DFT results

ordered Mg<sub>0.4375</sub>Hg<sub>0.0625</sub>Zn<sub>0.5</sub>SiAs<sub>2</sub> [I-4, No. 82], gap: own, wavelength: 589, thickness: 500 by r2SCAN with independent particles and r2SCANh's gap => polarization-dependent absorption edge shift 0.16 eV, optical absorption coefficient α at 589 nm 0.61 per μm, photovoltaic efficiency limit for an absorber thickness of 500 nm 17.5 %, IPA optical dielectric constant 9.56
KYSiS<sub>4</sub> [P2<sub>1</sub>, No. 4], gap: HSE06, wavelength: 589, thickness: 500 by r2SCAN with independent particles and HSE06's gap => polarization-dependent absorption edge shift 0.16 eV, optical absorption coefficient α at 589 nm 0.00 per μm, photovoltaic efficiency limit for an absorber thickness of 500 nm 0.0 %, IPA optical dielectric constant 4.49, V<sub>d</sub> 21.0
strontium zincate [Pnma, No. 62], gap: HSE06, wavelength: 589, thickness: 500 by r2SCAN with independent particles and HSE06's gap => polarization-dependent absorption edge shift 0.27 eV, optical absorption coefficient α at 589 nm 0.00 per μm, photovoltaic efficiency limit for an absorber thickness of 500 nm 0.1 %, IPA optical dielectric constant 3.60, V<sub>d</sub> 30.8
KBiO<sub>2</sub> [C2/c, No. 15], gap: HSE06, wavelength: 589, thickness: 500 by r2SCAN with independent particles and HSE06's gap => polarization-dependent absorption edge shift 0.42 eV, optical absorption coefficient α at 589 nm 0.00 per μm, photovoltaic efficiency limit for an absorber thickness of 500 nm 1.9 %, IPA optical dielectric constant 3.94, V<sub>d</sub> 17.3
Cs<sub>2</sub>SiS<sub>3</sub> [C2/m, No. 12], gap: HSE06, wavelength: 589, thickness: 500 by r2SCAN with independent particles and HSE06's gap => polarization-dependent absorption edge shift 0.25 eV, optical absorption coefficient α at 589 nm 0.00 per μm, photovoltaic efficiency limit for an absorber thickness of 500 nm 0.0 %, IPA optical dielectric constant 3.52, V<sub>d</sub> 25.0
Hf3GeO8 [I-42m], gap: HSE06, wavelength: 589, thickness: 500 by r2SCAN with independent particles and HSE06's gap => polarization-dependent absorption edge shift 0.07 eV, optical absorption coefficient α at 589 nm 0.00 per μm, photovoltaic efficiency limit for an absorber thickness of 500 nm 0.0 %, IPA optical dielectric constant 4.19, V<sub>d</sub> 51.5
Na<sub>2</sub>ZnNb(PO<sub>4</sub>)<sub>3</sub> [Cc, No. 9], gap: HSE06, wavelength: 589, thickness: 500 by r2SCAN with independent particles and HSE06's gap => polarization-dependent absorption edge shift 0.12 eV, optical absorption coefficient α at 589 nm 0.00 per μm, photovoltaic efficiency limit for an absorber thickness of 500 nm 0.0 %, IPA optical dielectric constant 2.99, V<sub>d</sub> 26.6
alacranite (As<sub>8</sub>S<sub>9</sub>) [P2/c, No. 13], gap: G0W0, wavelength: 589, thickness: 500 by r2SCAN+rVV10 with independent particles and G0W0's gap => polarization-dependent absorption edge shift 0.22 eV, optical absorption coefficient α at 589 nm 0.00 per μm, photovoltaic efficiency limit for an absorber thickness of 500 nm 4.2 %, IPA optical dielectric constant 6.46, V<sub>d</sub> 11.4
ordered In<sub>0.75</sub>Ga<sub>0.25</sub>P [P-43m, No. 215], gap: HSE06, wavelength: 589, thickness: 500 by r2SCAN with independent particles and HSE06's gap => polarization-dependent absorption edge shift 0.00 eV, optical absorption coefficient α at 589 nm 4.12 per μm, photovoltaic efficiency limit for an absorber thickness of 500 nm 28.5 %, IPA optical dielectric constant 9.15
MgCdSe2 [P-4m2], gap: HSE06, wavelength: 589, thickness: 500 by r2SCAN with independent particles and HSE06's gap => polarization-dependent absorption edge shift 0.09 eV, optical absorption coefficient α at 589 nm 0.00 per μm, photovoltaic efficiency limit for an absorber thickness of 500 nm 12.6 %, IPA optical dielectric constant 5.11
thallous selenate [Pnma, No. 62], gap: G0W0, wavelength: 589, thickness: 500 by r2SCAN+rVV10 with independent particles and G0W0's gap => polarization-dependent absorption edge shift 0.09 eV, optical absorption coefficient α at 589 nm 0.00 per μm, photovoltaic efficiency limit for an absorber thickness of 500 nm 0.0 %, IPA optical dielectric constant 3.76, V<sub>d</sub> 34.6
BaHfN<sub>2</sub> [P4/nmm, No. 129], gap: HSE06, wavelength: 589, thickness: 500 by r2SCAN+rVV10 with independent particles and HSE06's gap => polarization-dependent absorption edge shift 0.50 eV, optical absorption coefficient α at 589 nm 0.00 per μm, photovoltaic efficiency limit for an absorber thickness of 500 nm 16.0 %, IPA optical dielectric constant 6.26
AgHg<sub>2</sub>GaTe<sub>4</sub> [I-42m, No. 121], gap: HSE06, wavelength: 589, thickness: 500 by r2SCAN+rVV10 with independent particles and HSE06's gap => polarization-dependent absorption edge shift 0.04 eV, optical absorption coefficient α at 589 nm 16.67 per μm, photovoltaic efficiency limit for an absorber thickness of 500 nm 18.7 %, IPA optical dielectric constant 11.07
Rb2MgSnTe4 [I-42m], gap: HSE06, wavelength: 589, thickness: 500 by r2SCAN with independent particles and HSE06's gap => polarization-dependent absorption edge shift 0.06 eV, optical absorption coefficient α at 589 nm 0.01 per μm, photovoltaic efficiency limit for an absorber thickness of 500 nm 10.0 %, IPA optical dielectric constant 5.93
stannite-type copper magnesium tin sulfide, gap: HSE06, wavelength: 589, thickness: 500 by r2SCAN with independent particles and HSE06's gap => polarization-dependent absorption edge shift 0.17 eV, optical absorption coefficient α at 589 nm 5.44 per μm, photovoltaic efficiency limit for an absorber thickness of 500 nm 29.2 %, IPA optical dielectric constant 6.41
ordered Cu<sub>2</sub>Cd<sub>0.875</sub>Zn<sub>0.125</sub>SiS<sub>4</sub> [Cm, No. 8], gap: HSE06, wavelength: 589, thickness: 500 by r2SCAN with independent particles and HSE06's gap => polarization-dependent absorption edge shift 0.18 eV, optical absorption coefficient α at 589 nm 0.00 per μm, photovoltaic efficiency limit for an absorber thickness of 500 nm 11.0 %, IPA optical dielectric constant 6.04